## BaZnO2 [#63], (010) plane strained biaxially by +3%
r2SCAN meta-GGA results
lattice thermal conductivity at 300 K, averaged over x, y and z: 3.517 W m-1 K-1
isotropic average of the lattice thermal conductivity tensor at 300 K in the absence of isotopic disorder: 3.532 W m-1 K-1

## Mg2C [#225], (110) plane strained biaxially by +0.75%
AK13 results
average high-frequency dielectric constant: 8.008
long-wavelength index of refraction (isotropic average): 2.830

## W2B3 [#44]
AM05 results
formation energy from the elements: -0.4 eV/atom

## Ti3AlCo4 [#229]
DFT (PBEsol) results
remark: doubtful
alloy formation enthalpy from the Pm-3m parent compounds TiCo and AlCo: -25.98 meV/atom

## LiScNiSi [#216]
DFT (PBEsol) results
computed minimum direct band gap: 1.091 eV

## Y2GaTe [#166], using the La2GaTe cell parameters
HSE06 hybrid DFT results
DOS near EF (about ±0.2 eV): 0.424 states/eV per atom
⟨vF⟩: 5.340 10⁵ m/s

## Hf2Sn [#65], (100) plane strained biaxially by +1%
PET-OMat-S (machine-learned potential) results
strain energy: 1.131 meV/atom
average in-plane stress (tensile positive): 0.923 GPa

## ordered Cu2ZrSe1.5S1.5 [#8]
r2SCAN meta-GGA results
harmonic mean of the directional hole effective masses: 0.678 m_0
highest Gamma-point phonon wavenumber of the calculated cell: 364.1 1/cm
alloy formation enthalpy from the C2/m parent compounds Cu2ZrS3 and Cu2ZrSe3: 9.114 meV/atom